First-principles data

- the reactant complex of the gas-phase protolysis SnCl2 + CH3SH → Sn(CH3S)Cl + HCl, singlet: PW6B95-D3(BJ)//ωB97X-D3(BJ) (remark: not checked against measurements) ΔH_298 with respect to the isolated reactants -64.3 kJ mol⁻¹
- gas-phase Co(CH2CHCH2)(CO)3 + Si2Cl6 silylation product complex before separation into Co(SiCl3)(CO)3 and SiCl3CH2CHCH2, spin multiplicity 1: PBE0-D3(BJ)//ωB97X-D3(BJ) (remark: not checked against measurements) ΔH_298 with respect to the isolated reactants -103.2 kJ mol⁻¹